Calculated properties

## Cr1 S4 V2 (space group #2), point defect P_S (5-fold site), 1 in 16
GGA-PBEsol results
lattice constant a: 3.162 Å
lattice constant b: 5.781 Å
lattice constant c: 6.273 Å
mean distance from the doped site to its 5 nearest neighbours: 2.418 Å
change in volume per atom: -0.401 %

## K2 O6 Ru1 Sc1 (space group #225), point defect Sc_Ru×, 40-atom cell, from the pure elements
mBEEF results
remark: doubtful: it includes the strain energy of another functional's geometry
defect formation energy: -0.77 eV

## germanium disulfide (space group #43), (010) face, 15.0 Å film
vdW-DF3-opt2 results
electron affinity: 4.84 eV

## Ag1 Bi6 Pt1 (space group #148), point defect Cd_Ag, 1 in 4
r²SCAN results
substitution energy: -0.08 eV

## Ga4 Pd4 Y3 (space group #12), point defect Cd_Ga, 1 in 12
HSE results
density of states within about 0.4 eV of the Fermi level: 0.442 states/eV per atom

## Al1 Re8 Ti3 (space group #156)
r²SCAN results
calculated band gap: 0.00 eV

## ordered Cd0.8Zn0.2S (space group #44), (100) face, 8.1 Å film
GGA-PBEsol results
electron affinity: 4.23 eV

## Al1 C3 Nb2 Zr1 (space group #8)
GGA-PBEsol results
energy of formation: -0.38 eV per atom

## VTeSe4 (space group C2/m), sheet, 2 layers
HSE06+D3(BJ) results
largest spin moment on one atom: 1.754 μB

## Al1 Sc3 Te6 (space group #148)
GGA-PBEsol results
elastic constant C44: 32.48 GPa
energy of mixing from Sc2Te3 and Al2Te3 in the R-3 structure: 12.98 meV/atom
Poisson's ratio (Hill average): 0.218
longitudinal speed of sound in a polycrystal: 3.649 km/s
transverse speed of sound in a polycrystal: 2.191 km/s
elastic Debye temperature: 239.4 K

## Ag6 Au5 Ga1, (001) film, about 12 Å thick ({110} on the underlying tetragonal axes), with Cd for the outermost Ag
HSE results
calculated band gap: 0.00 eV

## Au1 Ge1 La1 Zn2 (space group #107)
PET-OMat-S (machine-learned potential) results
bulk modulus: 80 GPa

## Ga4P3Sb (space group Cm), (010) surface, 7.9 Å film
AM05 results
ionization potential: 4.94 eV

## P2 Sb1 Sn4 (space group #166)
SevenNet-0 (machine-learned potential) results
remark: without LO-TO splitting
top optical phonon: 162 cm⁻¹

## Ag4 Au1 Sn1, (010) film, about 9 Å thick (on the ordered crystal's own axes), with Ga for the outermost Sn
GGA-PBEsol results
work function: 4.27 eV

## Al7 In1 Pt6 Si1 (space group #1)
GGA-PBEsol results
bulk modulus: 164 GPa